Calculated properties

mBEEF gives a (010)-oriented Pd₅Au surface (space group #12) (16.6-Å-thick slab) (remark: doubtful: it includes the strain energy of another functional's geometry) an E_surf of 1.46 J/m².
TASK gives a (100)-oriented MoCoP surface (space group #62) (11.5-Å-thick slab) a work function Φ of 4.70 eV.